First-principles data

compound  symmetry  system  method  acceptor emission bandwidth at RT [eV]  defect electron-phonon coupling strength (Huang-Rhys S)
ordered Mg₀.₂₅Zn₀.₇₅Te  Pnma, #62  substitutional antimony on the tellurium site (SbTe)  r2SCAN+rVV10  0.30  14.7